First-principles data

Formula  System  Theory  Calculated bandgap [eV]  observed
alpha2-Ti3Al  (11-20) biaxial strain, ε = +0.5%  rVV10  0.00  unstrained Ti3Al (P63/mmc): band gap = 0 eV (metallic, no gap)